Calculated properties

HSE gives the (001) surface of LaRhSi (P213) (6.3 Å film) a density of states within about 0.2 eV of the Fermi energy of 0.414 states/eV per atom. PET-OMAD-S (machine-learned potential) gives In₅PAsSb₃ (Imm2) a mean atomic volume of 31.3 Å³/atom.